Computed values

Formula, System, Theory, Remark, Result
gas-phase reaction Rh(MeCp)(cod) → Rh(cod) + MeCp, "cod: 1,5-cyclooctadiene", a collision-limit estimate on ωB97M-V//PBE0-D3(BJ), "not checked against measurements; unsure, as CCSD(T) disagrees", "log10(k∞,max/s⁻¹) at 200 °C -21.1; log10(k∞,max/s⁻¹) at 300 °C -13.7; log10(k∞,max/s⁻¹) at 400 °C -8.5"
gas-phase reaction SbMe → Sb + Me, -, a collision-limit estimate on ωB97M-V//PBE0-D3(BJ), not checked against measurements, "log10(k∞,max/s⁻¹) at 200 °C -7.3; log10(k∞,max/s⁻¹) at 300 °C -3.2; log10(k∞,max/s⁻¹) at 400 °C -0.4"
the gas-phase reaction Zr(OMe)4(OH2) → Zr(OMe)4 + H2O, -, a collision-limit estimate on CCSD(T)//PBE0-D3(BJ), not checked against measurements; at the collision or kT/h limit, "log10(k∞,max/s⁻¹) at 400 °C 13.1"
gas-phase reaction ScCp2(OH) → ScCp2 + OH, -, a collision-limit estimate on CCSD(T)//PBE0-D3(BJ), not checked against measurements, "log10(k∞,max/s⁻¹) at 200 °C -37.1; log10(k∞,max/s⁻¹) at 300 °C -27.6; log10(k∞,max/s⁻¹) at 400 °C -20.9"
gas-phase reaction Hf(NEt2)(OMe)3 → Hf(OMe)3 + NEt2, -, a collision-limit estimate on r²SCAN-D4//PBE0-D3(BJ), not checked against measurements, "log10(k∞,max/s⁻¹) at 200 °C -16.9; log10(k∞,max/s⁻¹) at 300 °C -10.2; log10(k∞,max/s⁻¹) at 400 °C -5.5"
gas-phase reaction SeH(iPr) → SeH + iPr, -, a collision-limit estimate on CCSD(T)//PBE0-D3(BJ), not checked against measurements, "log10(k∞,max/s⁻¹) at 200 °C -10.5; log10(k∞,max/s⁻¹) at 300 °C -5.6; log10(k∞,max/s⁻¹) at 400 °C -2.1"
gas-phase reaction BH3(NMe3) → BH3 + NMe3, -, a collision-limit estimate on PBE0-D3(BJ), not checked against measurements, "log10(k∞,max/s⁻¹) at 200 °C 0.7; log10(k∞,max/s⁻¹) at 300 °C 3.8; log10(k∞,max/s⁻¹) at 400 °C 5.9"
gas-phase reaction BH2Ph → BH2 + Ph, -, a collision-limit estimate on ωB97M-V//PBE0-D3(BJ), not checked against measurements, "log10(k∞,max/s⁻¹) at 200 °C -37.6; log10(k∞,max/s⁻¹) at 300 °C -27.8; log10(k∞,max/s⁻¹) at 400 °C -20.8"